Q: What does DFT-r2SCAN give for Sr3Sc3Sb4 (strontium scandium antimonide) [P4/m, #83]?
A: The ρ is 4.72 g cm⁻³, the energy above the convex hull of competing phases is 111 meV per atom and the cohesive energy (E_coh) is 3.79 eV per atom.